## PtGe (space group P213)
WC results
density of states within about 0.2 eV of the Fermi level: 0.306 states/eV per atom

## hcp Au (space group P63/mmc), +0.5% biaxial strain in the (11-20) plane
PBEsol+D3 results
remark: doubtful
density of states within about 0.2 eV of the Fermi level: 0.315 states/eV per atom

## Sr₂HfNbO₆ (space group P4/mmm)
r²SCAN results
density of states within about 0.2 eV of the Fermi level: 0.232 states/eV per atom

## Pd3Ru (space group Pm-3m)
PBE results
remark: doubtful
density of states within about 0.2 eV of the Fermi level: 1.621 states/eV per atom
mean Fermi velocity: 2.960 10⁵ m/s

## Si<sub>3</sub>V (space group Pm-3n, cubic)
PBEsol results
density of states within about 0.2 eV of the Fermi level: 0.601 states/eV per atom
largest spin moment on one atom: 1.038 μB

## B<sub>2</sub>CoNi (space group Amm2, orthorhombic)
r²SCAN results
density of states within about 0.2 eV of the Fermi level: 0.497 states/eV per atom
mean Fermi velocity: 3.448 10⁵ m/s

## CN<sub>3</sub>Nb<sub>3</sub>V (space group Pmm2, orthorhombic), [010] axis strained uniaxially by +2%
PBE results
density of states within about 0.2 eV of the Fermi level: 0.571 states/eV per atom
energy relative to the unstrained cell: 6.794 meV/atom
uniaxial stress, positive in tension: 10.51 GPa

## IrPd<sub>3</sub>Si<sub>4</sub> (space group Pm, monoclinic)
r²SCAN results
density of states within about 0.2 eV of the Fermi level: 0.216 states/eV per atom

## Co<sub>4</sub>MnNi<sub>3</sub> (space group P-4m2, tetragonal)
r²SCAN results
density of states within about 0.2 eV of the Fermi level: 0.720 states/eV per atom
spin polarisation near the Fermi level: -57.14 %
largest spin moment on one atom: 3.299 μB

## Ge2InSbTe5 (space group P3m1), -1.5% uniaxial strain along [1-100]
rev-vdW-DF2 results
remark: doubtful
density of states within about 0.2 eV of the Fermi level: 0.272 states/eV per atom

## C<sub>3</sub>Ge<sub>2</sub>NbSi<sub>4</sub> (space group P3m1, trigonal), under 9 GPa pressure
GFN1-xTB (tight binding) results
density of states within about 0.2 eV of the Fermi level: 0.473 states/eV per atom

## Cr<sub>2</sub>P (space group I4<sub>1</sub>/amd, tetragonal), using the Mo<sub>2</sub>P cell parameters
PBE results
density of states within about 0.2 eV of the Fermi level: 1.174 states/eV per atom
spin polarisation near the Fermi level: 2.37 %
largest spin moment on one atom: 2.816 μB